Q: What does PBEsol on HSE06 geometries give for Tc on Si's site in α-quartz SiO2 (P3221) (charge +2, spin 1/2, about C2 symmetry, nucleus: O with 2 Si at 1.58 to 1.63 Å, 4.1 Å from the atom with the most spin, mean of 2 alike)?
A: The isotropic ¹⁷O hyperfine coupling a is -0.87 MHz, the axial ¹⁷O hyperfine coupling b (A∥ = a + 2b) is -1.14 MHz, the quadrupole coupling eQVzz/h of ¹⁷O is -5.23 MHz and the net spin on the atom (in its Voronoi cell) is 0.006 electrons.